Mg-Ti co-doped wurtzite AlN with 16.7% Mg and 16.7% Ti on the cation sites, (0001)-oriented film at 0% biaxial strain, single Al₃₂Mg₈Ti₈N₄₈ special quasirandom structure
functional: PBEsol
remark: not checked against measurements
cell length a: 3.193 angstrom
c: 5.006 angstrom

wurtzite Al₀.₇₅Sc₀.₂₅N doped with 8.33% La on the cation sites, (0001)-oriented film at 0% biaxial strain, single Al₃₂Sc₁₂La₄N₄₈ special quasirandom structure
functional: r²SCAN+rVV10
remark: not checked against measurements
cell length a: 3.292 angstrom
c: 5.093 angstrom

AlN:La (layered hexagonal, planarity enforced, 8.33% of all cation sites, alternate (0001) planes doped), unstrained Al₄₄La₄N₄₈ supercell
functional: r²SCAN+rVV10
remark: not checked against measurements
cell length a: 3.406 angstrom
c: 4.233 angstrom

perovskite SrTiO3 with 2 La for Sr and 2 Al for Ti in 8 formula units, one quasi-random cell, stress-free, space group Cm, pseudocubic axes a ≤ b ≤ c
functional: PBEsol
remark: not checked against measurements
a-axis length: 3.854 angstrom
b: 3.865 angstrom
lattice constant c: 3.865 angstrom
formula-unit volume: 57.59 Å3
mean interoctahedral B–X–B bond angle: 169.0 degrees
largest departure of a unit-cell angle from 90°: 0.1 degrees

rock-salt GaN with 12.5% of the cations replaced by Ca and 4.17% of the N atoms removed for charge neutrality, zero stress, one Ga₄₂Ca₆N₄₆ special quasirandom structure (SQS)
functional: PBEsol
remark: not checked against measurements
cell length a: 4.417 angstrom

wz-Al₀.₇₅Sc₀.₂₅N containing compensating V_cation (2.08% of cation sites) and V_N (2.08% of N sites), zero stress, one Al₃₅Sc₁₂N₄₇ special quasirandom structure (SQS)
functional: PBEsol
cell length a: 3.240 angstrom
c: 4.954 angstrom

wurtzite AlN with Be on 8.33% of the cation sites and Ge on 8.33% of the cation sites, stress-free, one quasi-random Al40Be4Ge4N48 cell
functional: PBEsol
remark: not checked against measurements
cell length a: 3.095 angstrom
c: 4.960 angstrom

polar orthorhombic (Pca21) Hf0.5Zr0.5O2 with Sc on 12.5% of the cation sites and compensating vacancies on 3.12% of the O sites, (001) film at -2% biaxial strain, one quasi-random Hf14Zr14Sc4O62 cell
functional: r2SCAN
remark: not checked against measurements; the polar phase is strongly distorted
cell length a: 5.130 angstrom
lattice parameter b: 4.953 angstrom
c: 5.155 angstrom

Al₀.₇₅Sc₀.₂₅N with 8.33% cation-site B doping in the layered-hexagonal (h-BN-type) phase, layers held planar, epitaxial constraint: wurtzite-phase (0001), biaxial strain 0%, single quasirandom configuration, Al₃₂Sc₁₂B₄N₄₈
functional: LDA
remark: not checked against measurements
cell length a: 3.186 angstrom
c: 4.476 angstrom

AlN with 8.33% cation-site B doping in the layered-hexagonal (h-BN-type) phase, layers held planar, epitaxial constraint: wurtzite-phase (0001), biaxial strain +1%, single quasirandom configuration, Al₄₄B₄N₄₈
functional: r²SCAN+rVV10
remark: not checked against measurements
cell length a: 3.092 angstrom
c: 4.496 angstrom

ZrO₂ (polar orthorhombic, No. 29) doped with Ga on 6.25% of cation sites and F on 3.12% of anion sites, zero stress, one Zr₃₀Ga₂O₆₂F₂ special quasirandom structure (SQS)
functional: LDA
remark: not checked against measurements
cell length a: 5.218 angstrom
lattice parameter b: 5.007 angstrom
c: 5.024 angstrom

In-doped zinc-blende Al₀.₈₃Sc₀.₁₇N (16.7% of cations replaced), zero stress, one Al₃₂Sc₈In₈N₄₈ special quasirandom structure (SQS)
functional: PBEsol
remark: not checked against measurements
cell length a: 4.552 angstrom